r2SCAN gives interstitial H (H_i) diffusion in trigonal W2C (space group P-31m) (remark: not checked against measurements; reaching this path from the most stable site may cost more) a classical (001) in-plane migration barrier (no ZPE) of 0.33 eV and an energy barrier to diffusion parallel to the (001) plane including zero-point vibrational energy of 0.43 eV. r2SCAN gives interstitial H (H_i) diffusion in hexagonal V2AlC (space group P63/mmc) (remark: not checked against measurements) a classical (001) in-plane migration barrier (no ZPE) of 0.40 eV and an energy barrier to diffusion parallel to the (001) plane including zero-point vibrational energy of 0.44 eV. r2SCAN predicts that B migration by the interstitial mechanism in Ti2AlC (space group P63/mmc) (remark: not checked against measurements) has a classical (001) in-plane migration barrier (no ZPE) of 1.10 eV and an energy barrier to diffusion parallel to the (001) plane including zero-point vibrational energy of 1.08 eV. r2SCAN+rVV10 on rescaled r2SCAN geometries gives interstitial C (C_i) diffusion in tetragonal TiAl3 (space group I4/mmm) (remark: not checked against measurements) a classical (001) in-plane migration barrier (no ZPE) of 2.21 eV and a diffusion barrier in the (001) plane with r2SCAN zero-point correction of 2.16 eV.